F-terminated α-Al2O3(0001) (10.2 F/nm²), reaction Al* + 3 F* + 2 SiBr4(g) → Al vacancy + AlFBr2(g) + 2 SiFBr3(g) at a top Al atom (originally bonded to 3 F and 3 O), 1.37 nm² cell of a rebuilt version of the surface | rev-vdW-DF2//r2SCAN+rVV10 (remark: r2SCAN+rVV10 missed its lab check on which materials etch; the starting site has a lower form; the surface has many rebuilt forms, and lower ones may exist) | overall energy of reaction per atom etched 3.56 eV
RuAl(110) slab, initially bare, with H surface coverage of 8.0 atoms per square nanometre, A = 1.00 nm² per surface cell | r2SCAN+rVV10 (remark: r2SCAN+rVV10's magnetism here may be an artefact) | mean Bader charge (added H bonded to 1 Al and 2 Ru) -0.42 e | mean H-Ru bond length (added H bonded to 1 Al and 2 Ru) 1.826 Å | mean H-Al bond length (added H bonded to 1 Al and 2 Ru) 1.976 Å
single gas-phase pair of neutral Be and Ni atoms, for the lowest-energy unrestricted determinant found | scalar-relativistic r2SCAN | ⟨S²⟩(R = 0.8 Å) 0.00 | ⟨S²⟩(R = 0.9 Å) 0.00 | ⟨S²⟩(R = 1 Å) 0.00 | ⟨S²⟩(R = 1.1 Å) 0.00 | ⟨S²⟩(R = 1.2 Å) 0.00 | ⟨S²⟩(R = 1.3 Å) 0.00
amorphous SiO2 functionalized with Si-CH3 at 4.1 groups per nm², etch step (*O)2Si(CH3)2 + HF(g) + H2O(g) → (*O)SiF(CH3)2 + *OH + H2O(g) (HF breaking the Si-O back bond, with H2O as the proton's relay), site: Si, initial bonds: O 1.64 Å, O 1.65 Å, C 1.84 Å, C 1.85 Å, bond broken: 1.65 Å, cell area: 1.45 nm² | HSE06-D3(BJ)//r2SCAN+rVV10 (remark: one patch of a glass that a learned potential made; one site of one small amorphous model) | calculated energy gap Eg of the thin slab with its surface states prior to the reaction 6.96 eV | HOMO level of the slab before the etch step (E_vac = 0) -7.94 eV | vacuum-aligned LUMO level of the starting slab -0.98 eV | calculated gap between the highest occupied and lowest unoccupied levels of the thin slab at the TS, including surface states 6.59 eV
InGaZnO4 in the amorphous phase, In atom (bonded to 5 O; to 6 O without the defect; 3.76 Å from the defect) at an O vacancy holding one H (charge -1; as H on metal; the missing O was bonded to 3 In and 1 Ga; nearest metals In at 2.1 Å, In at 2.3 Å, Ga at 2.4 Å, In at 2.6 Å and Ga at 3.7 Å) | HSE06 on r2SCAN geometries (remark: such values missed their lab check, which had only other elements; a learned potential made the glass; metals trap two of the electrons, and in HSE06 such forms are almost never as stable as charge +1) | ¹¹⁵In quadrupole coupling C_Q (eQV_zz/h) 145 MHz
zircon-type HfSiO4, V_Si, charge +1, spin 3/2, about Cs symmetry, nucleus: O with 1 O at 1.31 Å and 2 Hf at 2.21 to 2.84 Å, 6.54 Å from the atom with the most spin | r2SCAN on HSE06 geometries (remark: this charge is never the stable one; a lower, rearranged state exists; the state is in doubt; the ground state is unsure; in a test radical the isotropic part was over 25% off the all-electron value) | isotropic ¹⁷O hyperfine constant A_iso -22.3 MHz | uniaxial hyperfine constant b of the oxygen-17 nucleus (A∥ = a + 2b) -30.0 MHz
ordered Hf0.5Zr0.5O2 in Pc, no. 7, (F_O + Al_Hf) complex, polar orthorhombic phase, Hf and Zr in alternate (001) planes, charge 0, on the O site with 2 Hf at 2.04 to 2.13 Å and 1 Zr at 2.17 Å, atom: Hf with 6 O at 2.01 to 2.25 Å and 1 F at 2.39 Å, 2.4 Å from the defect | r2SCAN ΔSCF (remark: such values missed their lab check, which had only other elements; the frozen core may make Hf's shifts 10 to 20% too large) | ΔEB(Hf 4f) relative to the perfect crystal 0.21 eV | initial-state contribution to the Hf 4f core-level shift relative to the perfect crystal 0.19 eV | final-state term of the Hf 4f CLS (referenced to the defect-free bulk) 0.02 eV
cluster of 6 Sn atoms on Ru(0001) precovered with 0.25 ML of O at hcp sites in a (2×2) pattern, lowest in energy among the heaped or upright isomers | r2SCAN+rVV10 (remark: the slab's magnetism may be an artefact) | min. d(Sn–Sn), intracluster 2.91 Å | distance to the nearest surface Ru atom 2.57 Å | net Bader charge of the cluster 1.99 e | net Hirshfeld spin moment of the cluster 0.0 μ_B | adhesion energy relative to the free cluster frozen in its supported geometry (positive = bound) 13.31 eV
the gas-phase oxidative addition Pt(PF3)3 + HCl → PtHCl(PF3)3 | ωB97X-D3(BJ) | activation entropy ΔS‡ at 298 K and 1 bar for the singlet pathway from isolated reactants -144.7 J/(mol K) | change in zero-point energy on going from the free reactants to the singlet transition state 1.6 kJ mol⁻¹
amorphous In-Ga-Zn-O (In:Ga:Zn = 1:3:2), O atom (bonded to 1 Ga and 3 Zn at 1.91 to 2.23 Å), sample 5, generated by quenching, no defect introduced | HSE06 on r2SCAN geometries (remark: such values missed their lab check; a learned potential made the glass; the sign means little, as η is near 1) | ¹⁷O C_Q -2.07 MHz
Pb2ZrTiO6 in R3m, Sn on Pb's site, on the 3a site with 9 O neighbours at a mean 2.77 Å | r2SCAN meta-GGA | net atomic charge of Sn from Bader analysis, defect charge state +2 2.42 e | net atomic charge of Sn from Bader analysis, defect charge state 0 1.42 e
CH3N(CH)CH* fragmentation step giving CH3NCH* + CH* on an Ni(111) slab | r2SCAN+rVV10//rev-vdW-DF2 (remark: the same calculation in rev-vdW-DF2 missed its lab check) | activation energy (Ea) relative to the adsorbed reactant state 0.71 eV
cubic GaP, (H_i + N_P) complex, most stable geometry for each charge state | r2SCAN meta-GGA (remark: not checked against measurements) | trap level Et − Ev (0/+1) 0.99 eV | rate of change with pressure of ET − EV for the (+1/0) level -12 meV/GPa | linear pressure coefficient of E_CBM − ε(+1/0) -7 meV/GPa
zinc blende AlN with Zn on 6.25% of the cation sites and compensating vacancies on 2.08% of the N sites, stress-free, one quasi-random Al45Zn3N47 cell | r2SCAN meta-GGA (remark: not checked against measurements) | ΔE relative to wurtzite 28.7 meV per formula unit
clean (110) facet of W, reaction HfCp(NMe2)3 → C11H22HfN3* + H* (by C-H scission; HfCp(NMe2)3 = (cyclopentadienyl)tris(dimethylamido)hafnium), A = 1.13 nm², P = 10 Pa | transition-state theory on optB88-vdW//r2SCAN+rVV10 (remark: r2SCAN+rVV10 missed its lab check on sticking probabilities; crowded by its periodic images; the adsorbed molecule has a nearly broken bond) | activation energy of the reaction from the adsorbed state, from the local Arrhenius slope at 250 °C 0.65 eV | lg(k/s⁻¹) for the reaction starting from the adsorbed state, 250 °C 4.5
the reaction SiHCl* → SiCl* + H* on Ni/Si-terminated NiSi(010) (axes b < a < c) | rev-vdW-DF2 (remark: the saddle has no imaginary mode on a rigid slab) | transition-state Si–H bond length for the bond being broken 2.17 Å | net Bader charge of the adsorbate at the transition state -0.38 e | ZPE correction to the forward barrier -0.05 eV
Pt_Si defect 0.5 Å beneath the Si/Ti-terminated (131) surface of C54 TiSi2, indices refer to a cell with a < b < c | rev-vdW-DF2 (remark: this method missed its lab check on pure metals) | energy to replace one silicon atom with platinum using the elemental solids as reservoirs -0.44 eV | seg. energy (ref. like site at depth 4.6 Å, negative favors this site) -1.19 eV
Al3Sc in Pm-3m, no. 221, C bound to the Al vacancy, relative to the vacancy-free host, C adjacent to 3 Al and 2 Sc, CH4 as C source and H2 as by-product, pure Al as reservoir for the removed Al | r2SCAN+rVV10 on rescaled r2SCAN geometries (remark: not checked against measurements) | E_sol (no ZPE) 3.67 eV | energy of solution corrected for zero-point vibrations using r2SCAN frequencies 3.11 eV
cubic GaSb | PBEsol (partly with r2SCAN force constants) + Boltzmann transport (3- and 4-phonon and isotope scattering) (remark: the host's gap nearly or wholly closes in this functional; only informally compared with measurements) | thermal conductivity (lattice part, 200 K) 50.5 W m-1 K-1 | thermal conductivity (lattice part, 300 K) 29.9 W m-1 K-1 | thermal conductivity (lattice part, 400 K) 20.5 W m-1 K-1 | thermal conductivity (lattice part, 600 K) 11.9 W m-1 K-1 [experiment: thermal conductivity 0.35 W/(cm K) (zincblende, 300 K)]
the reaction TiCpCl3* + AlH3* → TiCpCl2* + AlH3Cl* on Al-terminated γ-TiAl(110) | rev-vdW-DF2 (remark: this method puts whole depositions too far uphill; a bond is so stretched that an adsorbate may be little more than its pieces) | reaction energy with each species adsorbed separately -1.45 eV
first transition state in the aqueous cleavage of the Si-Si bond of Si(OH)3-SiH3 (a cluster model of silicon) by water, 4 further explicit waters, in pure water, associative path; at this point: Si-O forms | ωB97M-V/SMD//B3LYP-D4 | Si(central)–Si(leaving) Wiberg index 0.90 | IAO charge on the central Si atom 1.52 e | IAO atomic charge on the departing Si atom 0.30 e | Wiberg bond order of the Si–O bond being formed 0.23
uncovered (111) face of aluminum, surface Al atom (bonded to 9 Al, and to Mo of the adsorbate; 1.5 Å below the adsorbate-free surface's top heavy atom) beside the adsorbed product of the step MoCl4* → MoCl3* + Cl* (earlier: MoCl5 dissociates at its bond to Cl), 0.91 nm⁻² coverage | r2SCAN+rVV10 (remark: the product may have lower forms) | lower end of the Al–Al bond-length range 2.74 Å | length of the longest aluminum–aluminum bond 3.00 Å | Al–Mo bond length to the adsorbate 2.82 Å
TaRh2 in Pnma, no. 62, short axis b, intermediate axis a, long axis c | r2SCAN meta-GGA | unit-cell edge length a 5.378 Å | length of lattice vector b 4.197 Å | c 8.042 Å
short-circuited NiSi2(111)/AlN(0001)/NiSi2(111) capacitor with a wurtzite film and Si-terminated electrodes, 8 cation planes thick, fluorite-type NiSi2 strained to fit the film, abrupt single-domain model, planes counted from the interface that the polarization points away from | r2SCAN+rVV10 (remark: not checked against measurements; the electrode is strained by up to 5.8%; an electrode reconstructed) | local density of states at the Fermi energy in cation plane 1 0.0018 per eV per cation | local density of states at the Fermi energy in cation plane 2 0.00024 per eV per cation | local density of states at the Fermi energy in cation plane 3 2.4e-05 per eV per cation | local density of states at the Fermi energy in cation plane 4 5.1e-06 per eV per cation | local density of states at the Fermi energy in cation plane 5 2.9e-05 per eV per cation | local density of states at the Fermi energy in cation plane 6 0.00017 per eV per cation
clean, distorted cubic TaN(100) surface, surface Ta atom (bonded to 5 N, and to N of the adsorbate; 0.1 Å below the adsorbate-free surface's top heavy atom) beside intact adsorbed N2O, 0.65 nm⁻² coverage | PBEsol ΔSCF on r2SCAN+rVV10 geometries (remark: its lab check passed, but had no case like this; the thin slab distorts; the surface is metastable, as it has a lower form; the slab is probably too thin, so it may be 0.4 eV off; its calibration, in a metal, may not carry over; at best metastable, as a reacted form is lower) | binding energy of the Ta 4f7/2 photoemission line (zero at the Fermi level, calibrated using one measured line) 24.07 eV
5-layer stack of WSe2 in AbA BcB CaC AcA CaC stacking, stacking sequence read from the bottom up, capital letters denote anions | HSE06 on r2SCAN+rVV10 geometries (remark: not checked against measurements) | V_2 − V_1 (mean electrostatic potential at each layer's atoms, layers numbered from the bottom) -37.0 mV | V_3 − V_2 (mean electrostatic potential at each layer's atoms, layers numbered from the bottom) -45.1 mV | V_4 − V_3 (mean electrostatic potential at each layer's atoms, layers numbered from the bottom) -0.8 mV | V_5 − V_4 (mean electrostatic potential at each layer's atoms, layers numbered from the bottom) -7.7 mV
beta-Si3N4 in P63/m, Ag on Si's site, net spin 2 μB at charge -1 and 1 μB at charge -2 | HISS (remark: such values missed their lab check) | Franck–Condon energy EFC in final charge state -1, from the ground-state geometry of initial charge state -2 0.62 eV | Huang–Rhys factor S for relaxation in charge state -1 from the geometry of charge state -2 12 | effective harmonic phonon energy of the q = -1 potential energy curve in the -1/-2 configuration coordinate diagram 41 meV | Franck–Condon energy EFC in final charge state -2, from the ground-state geometry of initial charge state -1 0.66 eV | Huang–Rhys factor S for relaxation in charge state -2 from the geometry of charge state -1 12 | effective harmonic phonon energy of the q = -2 potential energy curve in the -1/-2 configuration coordinate diagram 43 meV
gas-phase dissociation SiF(NMe2)⁺ → Si(NMe2)⁺ + F | ωB97M-V//ωB97X-D3(BJ) (remark: not checked against measurements) | energy of dissociation at 0 K 3.68 eV
Ce-substituted Pca2₁ Hf0.5Zr0.5O2, 3.12% of cation sites, fully relaxed (zero stress), one Zr16Hf15CeO64 SQS realization, single ferroelectric domain, Voigt axes 1 ∥ long lattice vector and 3 ∥ P counted from fluorite | DFT (PBEsol) (remark: not checked against measurements) | elastic modulus C11 372 GPa | elastic modulus C22 384 GPa | elastic modulus C33 372 GPa | elastic modulus C23 129 GPa | elastic modulus C13 116 GPa | elastic modulus C12 149 GPa
clean (0001) facet of Co, MoO2Cl2 adsorbed on a full inhibitor layer of (dimethylamino)trimethylsilane (bound by SiMe3(NMe2) → SiC5H14N* + ½ H2; 2.0 per nm²), less one molecule per cell,, slab cell with a surface area of 1.47 nm² | transition-state theory on rev-vdW-DF2//r2SCAN+rVV10 (remark: not checked against measurements; with estimated vibrations) | activation energy of non-dissociative desorption at 400 °C (Arrhenius) 2.36 eV | lg(k_des/s⁻¹), molecular desorption, T = 250 °C -5.6 | lg(k_des/s⁻¹), molecular desorption, T = 400 °C -0.5 | lg(k_des/s⁻¹), molecular desorption, T = 550 °C 2.7
N_O defect in a-In-Ga-O (In/Ga = 3/1), site: O, original coordination: 2 Ga (1.93, 1.93 Å) + 1 In (2.13 Å), Fermi level: CBM, reference states: ½N2 and ½O2 | HSE06 (relaxed in HSE06) (remark: a learned potential made the glass; not checked against measurements, and a related check on crystals missed; one site in one model) | charged-state formation energy (q = +1) 4.64 eV | charged-state formation energy (q = 0) 4.52 eV | charged-state formation energy (q = -1) 3.84 eV
wurtzite GaN alloyed with Dy at 16.7% of the cation sites, zero pressure, single Ga40Dy8N48 SQS realization, uniform (no nucleation or domain walls) switching through the layered hexagonal structure | HSE06 on r2SCAN+rVV10 geometries (remark: not checked against measurements) | polarization switching barrier 369.8 meV per formula unit